First-principles data

r2SCAN run on orthorhombic samarium fluoride (space group Pnma, orthorhombic) finished: density = 6.71 g/cc, formation energy ΔE_cp relative to the most competing phases = -1061 meV per atom [experimental value: density 6.64 g/cm³ (YF3 type, after shock compression)]
r2SCAN run on IrTaO4 (space group I41md) finished: calculated band gap E_g = 1.4 eV
r2SCAN+rVV10 run on AgCuO2 (space group C2/m), (100) surface finished: work function φ = 5.9 eV
r2SCAN+D4 run on monoclinic ZrO(TeO3) (space group P21/c, monoclinic) finished: E_f = -2.4 eV per atom
r2SCAN run on Ho2Ni2Pb (space group Cmmm) finished: E_f = -0.6 eV per atom
r2SCAN run on rhombohedral Y3AsS3 (space group R3c, rhombohedral) finished: volume = 22 Å³ per atom
PBE run on monoclinic Cs4Pt8Cd3Zn intermetallic (space group P2/m, monoclinic), (100) face, same orientation, cut at a different position finished: surface energy γ = 0.4 J/m2
r2SCAN run on Zr2AsTe2 (space group R-3m) finished: calculated band gap E_g = 0.0 eV